Simulation summary

Task: estimate the r²SCAN+rVV10 result for the etch step (*Si)SiHCl2 + H2O(g) → *SiH + SiHCl2(OH)(g) (H2O breaking the last Si-Si back bond) on H/Si(111) at a coverage of one H on every top-layer Si atom (1.15 nm² slab model) (remark: its k-points omit Γ, so the gap may be too wide).
Answer: E_LUMO − E_vac of the slab (after the step, any gaseous product desorbed) -3.62 eV